First-principles data

vdW-DF gives strontium zirconium niobium oxide (Sr2ZrNbO6) (P4/mmm, tetragonal) a DOS near E_F (about ±0.2 eV) of 0.218 states/eV per atom.
LDA (VWN) gives a 2D sheet of PtSe2 (platinum(IV) selenide) (+1% uniaxial strain in its plane, at right angles to a shortest lattice vector) a m_h* (harmonic average over directions) of 2.704 m_e.
Stillinger-Weber (force field) predicts that Cd4SSeTe2 (Pm) (remark: without LO-TO splitting) has an ω_max(Γ) of 338 cm⁻¹.
SevenNet-l3i5 (machine-learned potential) predicts that SrCaHfSnO6 (F-43m) has a volume of 14 Å3/atom.
DFT (PBE) gives PdNi3Ge2Si2 (Pm) a minimum first-shell distance around Si of 2.324 angstrom and a maximum first-shell bond length around silicon of 2.866 angstrom.
HSEsol predicts that scandium yttrium gallium nitride (ScYGaN3) (C2/c, monoclinic) has a calculated band-gap energy of 2.0 eV.
SevenNet-0 (machine-learned potential) gives Sc2Al2C2Ge (R3m, rhombohedral) a volume of 16 Å3/atom.
SCAN gives intermetallic Ni2Ag3Cu2Ga (Pmmm, orthorhombic) a calculated band-gap energy of 0.0 eV.
DFT-LDA predicts that molybdenum rhenium selenide (MoReSe4) (P-6m2, hexagonal) has a DOS near E_F (about ±0.2 eV) of 0.563 states/eV per atom.
DFT (PBEsol) predicts that Ti8Si5Ge3 (Pm) (+2% biaxial strain in the (001) plane, other dimensions held) (remark: doubtful) has a ΔE vs. the undeformed cell of 11.87 meV atom⁻¹.
DFT (PBEsol) gives gallium aluminum phosphide (Ga5AlP6) (Cm, monoclinic) (+1.5% biaxial strain in the (001) plane) a m_h* (harmonic average over directions) of 0.280 m_e, a ΔE vs. the undeformed cell of 4.228 meV atom⁻¹ and an average of the two in-plane principal stresses (tension taken as positive) of 2.311 GPa.
DFT (PBE) gives Al2NP (P3m1) (remark: without LO-TO splitting) an ω_max(Γ) of 631 cm⁻¹.
DFT (PBEsol) predicts that hafnium zirconium niobium nitride (Hf2ZrNbN4) (Cmmm, orthorhombic) (-3% uniaxial strain along [001]) has a calculated band-gap energy of 0.0 eV.
PET-OMat-S+D3(BJ) (machine-learned potential) predicts that scandium indium nitride (Sc4InN5) (C2/m, monoclinic) has a formation energy from the elements of -1.7 eV atom⁻¹.
r2SCAN meta-GGA predicts that NbTi3Si2Ge2 (Pmm2, orthorhombic) (+0.8% biaxial strain in the (001) plane) has a volume of 16 Å3/atom.
WC gives PtGe (P63mc) (remark: doubtful: it includes the strain energy of another functional's geometry) a structural energy difference relative to the Pnma form of 285.3 meV atom⁻¹.